First-principles data

compound & symmetry & case & method & remark & result \\
\hline
NiAl (110) surface, bare before adsorption, with 17.3 × 10¹⁴ Br atoms/cm² adsorbed & - & reaction 1/2 Br2(g) → Br(surface), cell area 0.92 nm² & r2SCAN+rVV10 & this method missed its lab check; a rebuilt layer, which a real surface needn't reach & avg. reaction energy, zero to current coverage -1.42 eV; average reaction energy from 13.0 per nm² to this coverage -0.76 eV \\
gaseous RhCl3 & - & name: rhodium trichloride & ωB97M-V//ωB97X-D3(BJ) & a ground state's spin is unsure & contribution of rhodium 4d atomic orbitals to the molecular orbital holding the excess electron in the relaxed anion 74 %; contribution of chlorine 3p atomic orbitals to the molecular orbital holding the excess electron in the relaxed anion 25 %; RMS radius of the excess-electron orbital in the relaxed anion 1.5 angstrom \\
gas-phase ligand exchange Ru(C2H5)Cp(CO)2 + SiH3N(CH3)2 → Ru(N(CH3)2)Cp(CO)2 + SiH3CH2CH3 & - & - & PBE0-D3(BJ)//ωB97X-D3(BJ) & not checked against measurements; part of the path wasn't followed, so the barrier may be higher & Δ‡H at 298 K referenced to the separated reactants (singlet reaction path) 233.8 kJ/mol \\
amorphous SiO$_2$ with 4.1×10¹⁴ OH/cm² & - & isopropanol adsorbed, supercell area 1.45 nm², p$_{gas}$ = 10 Pa & transition-state theory on optB88-vdW//r2SCAN+rVV10 & not checked against measurements; one patch of a glass that a learned potential made; the slab has a lower form & log10 of the equilibrium site occupancy (fraction of sites) by the intact molecule at 250 °C, neglecting reactions -2.0 \\
the reaction Co(CH3)Cl* → CoCl* + CH3* on Al/Co-terminated CoAl(110) & - & - & rev-vdW-DF2 & - & length of the breaking Co-C bond in the transition state 2.31 angstrom; modulus of the imaginary harmonic frequency of the transition structure on a rigid slab 21 cm-1; q$_{ads}$(TS), net Bader charge -0.72 e; ZPVE correction to the forward barrier height -0.03 eV \\
amorphous indium-gallium oxide (3:1 In:Ga) & - & O atom (bonded to 4 In; to 3 In without the defect; 3.73 Å from the defect) at an O vacancy holding one H (charge -1; as H on metal; the missing O was bonded to 2 In and 1 Ga; nearest metals In at 2.0 Å, In at 2.0 Å, In at 3.4 Å, In at 3.4 Å and In at 3.5 Å) & r2SCAN meta-GGA & such values missed their lab check; a learned potential made the glass; metals trap two of the electrons, and in HSE06 such forms are almost never as stable as charge +1 & C_Q(¹⁷O) -1.33 MHz; asymmetry parameter η of the electric field gradient tensor 0.36 \\
aqueous-phase reaction in which HO$_2$⁻ oxidizes the Ge-Ge bond of the germanium model cluster GeH(OH)$_2$-GeH$_3$ & - & reactants plus 3 explicit H2O, etchant conc. 1 M, multistep oxidative route & PBE0-D3(BJ)/SMD//B3LYP-D4 & this method missed its lab check; the change with temperature is unreliable; ωB97M-V's barriers for Ge and SiGe are far above those from measured etch rates & log10 of the reaction rate per bond in 1/s from the Eyring equation at 80 °C with 1 M etchant 0.8 \\
C + Os system (two neutral atoms in free space) & - & for the lowest-energy unrestricted determinant found & scalar-relativistic r2SCAN & - & number of excess majority-spin electrons at a distance of 0.5 Å 0.00; number of excess majority-spin electrons at a distance of 0.6 Å 0.00; number of excess majority-spin electrons at a distance of 0.9 Å 0.00; number of excess majority-spin electrons at a distance of 1 Å 0.00; number of excess majority-spin electrons at a distance of 1.1 Å 2; number of excess majority-spin electrons at a distance of 1.2 Å 2 \\
c-BN & - & pair made of an oxygen-on-nitrogen substitution and a boron vacancy (O$_{N}$–V$_{B}$), charge -2, atom: O with 3 B at 1.52 Å, part of the defect & PBEsol ΔSCF on r2SCAN geometries & such values missed their lab check & O 1s binding energy minus that of oxygen substituting for nitrogen in charge state +1 -2.89 eV \\
SrTiO$_3$ (perovskite, 8 f.u. cell, 1 Zn in place of Ti, 2 La in place of Sr) & - & most favorable arrangement found, cell and ions relaxed, space group P1, referred to pseudo-cubic axes a ≤ b ≤ c & DFT-LDA & not checked against measurements & lattice constant a 3.854 angstrom; unit-cell edge length b 3.862 angstrom; lattice parameter c 3.878 angstrom; cell volume per formula unit 57.73 Å^3; average bond angle at anions shared by neighboring octahedra 165.1 deg; maximum deviation of the cell angles from 90° 0.3 deg \\
Cu2O & Pn-3m & interstitial H, charge +1, atom: O with 1 H at 0.99 Å and 3 Cu at 1.89 to 1.90 Å, 1.0 Å from the defect & r2SCAN meta-GGA & - & ground-state Bader charge of O -1.23 e; change in O Bader charge relative to the perfect crystal -0.13 e \\
bare TiN(100) substrate compared with an amorphous Si$_3$N$_4$ substrate exposing 4.3 NH$_2$ and 4.3 NH sites per nm² & - & initial uptake of bis(cyclopentadienyl)ruthenium after the inhibitor pyridine (100 Pa; a layer with a one-molecule gap in each cell wherever it stays), precursor gas at 10 Pa & transition-state theory on rev-vdW-DF2//r2SCAN+rVV10 (no better than guessing on published processes) & this method missed its lab check on sticking probabilities; first steps on ideal surfaces, not a film's selectivity; one patch of a glass that a learned potential made; the limits are for a further step that takes 1 s or no time; the slab has a lower form; this approach missed its lab check on selectivity; uptake on TiN(100) is rough & lower end of the estimated range of log10 of the TiN(100) versus Si$_3$N$_4$ uptake-rate ratio at 150 °C -9.9; lower end of the estimated range of log10 of the TiN(100) versus Si$_3$N$_4$ uptake-rate ratio at 250 °C -10.3; lower end of the estimated range of log10 of the TiN(100) versus Si$_3$N$_4$ uptake-rate ratio at 350 °C -9.0; upper-bound log10 uptake-rate ratio TiN(100)/Si$_3$N$_4$ at 150 °C 0.9; upper-bound log10 uptake-rate ratio TiN(100)/Si$_3$N$_4$ at 250 °C 0.9; upper-bound log10 uptake-rate ratio TiN(100)/Si$_3$N$_4$ at 350 °C 0.9 \\